DFT results

Al$_2$Se$_5$ (I4/m), +1% biaxial strain in the (001) plane; DFT-PBEsol; ε(0) 20
CaAuAs (P$\bar{6}$m2), +4.5% uniaxial strain along [1-100], other dimensions held; DFT-r2SCAN; electronic density of states near the Fermi level (within about 0.2 eV) 0.207 states/eV per atom; Fermi velocity averaged over the Fermi surface 3.906 10⁵ m/s; strain energy E$_s$ 18.58 meV/atom; axial stress under uniaxial loading (tensile positive) 5.489 GPa
ordered CdSnAs$_{1.5}$Sb$_{0.5}$ (C2); PET-OMAD-S (machine-learned potential); G$_H$ 22.94 GPa; Young's modulus (Voigt–Reuss–Hill average) 59.76 GPa; ν$_H$ 0.303; longitudinal sound speed in the polycrystalline material 3.771 km s⁻¹; shear sound speed (polycrystalline) 2.006 km s⁻¹; θ$_D$ from elastic constants 216.1 K
Rb$_2$BiSbO$_4$ (C2), +1.5% uniaxial strain along [100]; vdW-DF-cx (remark: doubtful: it relaxed to a cell whose proportions differ from the given one's by over 8%); calculated lowest direct bandgap 1.713 eV
Ga$_6$AlP$_3$Sb$_4$ (R3m); DFT-PBEsol; cell volume per atom 25 Å³/atom
NbAuLi (Cmme); HISS; calculated energy gap 0.0 eV
ZrRuRhGa (F$\bar{4}$3m), +3.38% shear strain between [110] and [001]; DFT-HSE06; electronic density of states near the Fermi level (within about 0.2 eV) 0.038 states/eV per atom; strain energy E$_s$ 6.315 meV/atom; shear stress τ 3.909 GPa
HfRuCuSi$_2$ (I$\bar{4}$m2); DFT-PBEsol (remark: without LO-TO splitting); highest Γ-point phonon frequency 532 cm^-1